r2SCAN-L predicts that ZrSn3S7Te in P3m1 has an electronic DOS in a window of about ±0.4 eV centered on the Fermi energy of 0.190 states/eV per atom.
HSE06 hybrid DFT predicts that a neutral Fe vacancy in FeAl5 in I4/mcm (24-atom cell, Al-rich) (remark: doubtful: it includes the strain energy of another functional's geometry) has a ΔEf of 0.89 eV.